Simulation summary

At the DFT (PBEsol) level, Rb4ZnSb2 in R-3m shows a volume of 46.1 Å³/atom. At the PET-OMat-S (machine-learned potential) level, intermetallic Mg$_{2}$AuNi in P4/mmm shows a volume of 16.0 Å³/atom. According to PET-OMAD-S (machine-learned potential), lead cadmium sulfide (Pb$_{6}$CdS$_{7}$) in I4/mmm has a volume of 25.0 Å³/atom. At the hybrid DFT (HSE06) level, gold indium telluride (AuInTe$_{4}$) in C2/m (-3% biaxial strain in the (001) plane) shows a volume of 30.2 Å³/atom. According to DFT (r2SCAN), zirconium manganese cobalt germanide (ZrMnCoGe) in F$\bar{4}$3m (-3% biaxial strain in the (001) plane) has a volume of 13.0 Å³/atom. At the DFT (PBEsol) level, intermetallic AlLaSn in P6$_{3}$/mmc shows a volume of 25.8 Å³/atom. At the hybrid DFT (HSE06) level, Ti2TaAl3 in P2/m shows a volume of 16.2 Å³/atom. According to hybrid DFT (HSE06), intermetallic Zr$_{3}$Zn in I4/mmm has a volume of 20.7 Å³/atom. According to HSEsol, GeSnS2 in C2/m has a volume of 21.6 Å³/atom. At the r2SCAN+D3(BJ)-ATM level, intermetallic LaY$_{2}$Sn in P4/mmm shows a volume of 30.3 Å³/atom. According to r2SCAN+D3(BJ), ZrSHCl in R3m has a volume of 16.9 Å³/atom. According to DFT (PBEsol), intermetallic RuPtAl$_{2}$ in P4/mmm has a volume of 13.5 Å³/atom.